Computed values

| Crystal | Symmetry | Case | Method | Remark | Result |
|---|---|---|---|---|---|
| GaKBr6 | P1 | -3% uniaxial strain along [001] | MVS | - | calculated smallest direct gap 2.662 eV |
| Mg6Pd2AlGa | Pmm2 | - | r2SCAN | - | cell length a 4.507 Å; unit-cell parameter b 7.916 Å; c-axis lattice parameter 5.334 Å; mass per unit volume 3.974 g/cm³; mean NN distance 2.601 Å; shortest Ga–neighbor distance in the first coordination shell 2.499 Å |
| Cs2BaCd2Se4 | C2/m | - | rSCAN | doubtful: it includes the strain energy of another functional's geometry | formation energy from the elements -1.4 eV per atom |
| CsKZnPb | Ama2 | - | HSE06 | - | average volume per atom 42 A^3/atom |
| Pb2ScLiO6 | R3 | - | PBEsol | doubtful | static ε_r 18 |
| Ga2Te5 | I4/m | +2.25% shear strain between [001] and [100] | SCAN | doubtful | effective mass of electrons 0.20 m₀ |
| trirutile VTa2O6 | - | - | EV93 | not the ground state | calculated VBM–CBM gap 0.2 eV |
| BiSb3S3Te3 | Imm2 | - | PBEsol | - | average volume per atom 27 A^3/atom |
| TiSn2Pt2Se10 | P3m1 | - | r2SCAN+rVV10 | - | formation energy from the elements -0.6 eV per atom |
| TaW2ZrC4 | C2/m | - | PBEsol | - | average volume per atom 11 A^3/atom |
| W2MoPt | R-3m | - | MACE-MPA-0 (machine-learned potential) | - | lowest zone-center optical phonon frequency (negative if imaginary) -50.38 cm⁻¹ |
| CuAl2S3I | Cm | +1.5% uniaxial strain along [100] | r2SCAN | - | E(ε) − E(0) 1.274 meV atom⁻¹; uniaxial stress σ (positive in tension) 1.215 GPa |
| Mg2TiAl | P4/mmm | - | SG4 | without LO-TO splitting | ω_max(Γ) 327 cm⁻¹ |
| pyrochlore Zr2Lu2O7 | Fd-3m | - | r2SCAN | - | cell length a 10.41 Å; mass per unit volume 7.584 g/cm³; mean NN distance 2.126 Å |
| NiZrSi3 | Cmmm | - | PET-OMat-S (machine-learned potential) | - | Hill-averaged shear modulus G_H 91.45 GPa; VRH Young's modulus 226.8 GPa; VRH Poisson's ratio 0.240; longitudinal wave speed c_L in a polycrystal 7.204 km/s; transverse wave speed c_T in a polycrystalline solid 4.214 km/s; Θ_D (elastic) 562.8 K |
| GaCuU | P-62m | - | r2SCAN | doubtful | second-order elastic constant C44 44.42 GPa; VRH Poisson's ratio 0.313; longitudinal wave speed c_L in a polycrystal 3.526 km/s; transverse wave speed c_T in a polycrystalline solid 1.841 km/s; Θ_D (elastic) 232.2 K |